Simulation summary

Q: What does PBE0-D3(BJ)//ωB97X-D3(BJ) give for the gas-phase ion-pair formation e⁻ + PtHMe(cod) → PtHMe⁻ + cod⁺ + e⁻ (cod: 1,5-cyclooctadiene) (remark: not checked against measurements)?
A: The 0 K thermochemical threshold energy is 10.12 eV.

Task: estimate the RPBE result for O at the Σ9 (221)[1-10] symmetric tilt grain boundary in bcc W (one solute atom per 0.90 nm²) (remark: only its sign in r2SCAN was checked against measurements).
Answer: change in Griffith work of interfacial separation per solute atom (Rice-Wang, negative if embrittling), solute at the energetically preferred site on either fracture surface -2.01 eV

Task: estimate the ωB97M-V with measured sublimation enthalpies result for the reaction Pt(CH3)3Cp(g) + 2 HCHO(g) → Pt(s) + 4 C2H2(g) + 2 CO(g) + 5 H2(g) (remark: this method missed its lab check).
Answer: enthalpy change of the reaction at 298 K 7.19 eV

Q: What does RPBE at r²SCAN's lattice give for the N_{Se}–v_{Zn} center in zinc-blende ZnSe (charge -2, C3v symmetry, local vibrational mode: the 2nd highest of 2)?
A: The vibrational wavenumber in the harmonic approximation using a cell with 64 sites and a single k point is 299 cm^-1.

Q: What does r2SCAN meta-GGA give for an O atom (bonded to 3 Ga; 3.89 Å from the defect) at an O vacancy holding one H (charge -1; as H on metal; the missing O was bonded to 3 Ga; nearest metals Ga at 1.5 Å, Ga at 1.7 Å, Ga at 2.0 Å, Ga at 3.1 Å and Ga at 3.3 Å) in non-crystalline Ga₂O₃ (remark: not checked against measurements; a learned potential made the glass; metals trap two of the electrons; without the cell's charged background, about 0.2 eV higher per unit of positive charge; with the core hole its sign may differ)?
A: The initial-state O 1s core-level binding energy shift relative to the O average in the defect-free film is 0.10 eV and the defect-induced initial-state shift in the O 1s binding energy of the same atom is -0.02 eV.

Q: What does r2SCAN meta-GGA give for an O atom (bonded to 4 In at 2.12 to 2.38 Å) in amorphous In2O3 (defect-free, quenched sample 5) (remark: such values missed their lab check; a learned potential made the glass)?
A: The nuclear quadrupole coupling constant C_Q of ¹⁷O is -1.97 MHz and the asymmetry ηQ of the quadrupole coupling tensor is 0.70.

Q: What does optB86b-vdW on r²SCAN geometries give for Wᵢ in TiSi [Pnma, No. 62] (remark: not checked against measurements; it pushes an atom of Si off its site)?
A: The dissolution energy of W, referenced to bulk W is 5.64 eV.

Q: What does HSE06 hybrid DFT give for La on Zr's site next to Nb on Zr's site in monoclinic ZrO2 [P21/c] (charge +1, spin 1/2, about C1 symmetry, nucleus: O with 1 O at 2.10 Å and 4 Zr at 2.21 to 2.51 Å, with the most spin) (remark: a lower, rearranged state exists)?
A: The Fermi contact hyperfine coupling a_iso of ¹⁷O is -73.3 MHz, the ¹⁷O anisotropic HFCC A_aniso (A∥ = A_iso + 2A_aniso) is -77.9 MHz, the electric quadrupole interaction constant eQV_zz/h of O-17 is -7.47 MHz, the asymmetry of the EFG tensor is 0.02, the Voronoi spin population of the atom is 0.482 electrons and the PAW-sphere s spin population of the atom is 0.012 electrons.

Q: What does optB86b-vdW give for a bilayer of GaSe-type Ga2SSe (S-Ga-Ga-Se from the bottom) on H-MoTe2 in AbA AccA stacking (stacking listed bottom to top, anions in uppercase, layers strained to a common in-plane lattice constant) (remark: not checked against measurements)?
A: The electrostatic potential step Δφ across the slab (vacuum above minus below) is 261.6 mV.

Task: estimate the r²SCAN on r²SCAN+rVV10 geometries result for the reaction Si-O + NH3 → Si-NH2 + H-O of one molecule with one Si-O bond in amorphous HfSiO4 (lowest found in a search over such bonds) (remark: the same calculation in r2SCAN+rVV10 missed its lab check on reaction energies; a learned potential made the glass; the search is unsure in glasses with a metal).
Answer: ΔrE relative to the infinitely separated molecule and glass, negative if exoergic -0.35 eV

Task: estimate the r2SCAN meta-GGA result for indium diffusing interstitially in RhSi [Pnma, No. 62] (c > a > b).
Answer: QTAIM (Bader) net atomic charge of In at the saddle point 0.59 e, local magnetic moment on In in the transition state 0 Bohr magnetons, saddle-point relaxation volume 29.3 Å³, shortest In–Rh separation in the transition-state geometry 2.46 angstrom and shortest In–Si separation in the transition-state geometry 2.48 angstrom

Task: estimate the PBEsol ΔSCF on HSE06 geometries result for an O atom (bonded to 1 Si at 1.53 Å; 0.0 Å from the defect's centre; 5.5 Å into the amorphous SiO2 from the interface) at an O dangling bond (backed by one Si) (charge -1; 5.5 Å into the amorphous SiO2 from the interface) in a stack of SiO₂/Si₀.₅Ge₀.₅(001) stack with the Si₀.₅Ge₀.₅ coherently strained to silicon (remark: atoms' shifts narrowly missed their lab check; one small model of the interface; the alloy is an ordered stand-in).
Answer: O 1s CLS vs. mean BE inside defect-free a-SiO₂ -5.19 eV, ΔE_init(O 1s) relative to the mean binding energy inside defect-free a-SiO₂ -4.64 eV and O 1s binding energy shift arising from final-state effects, relative to the average line inside the amorphous SiO₂ in the absence of the defect -0.55 eV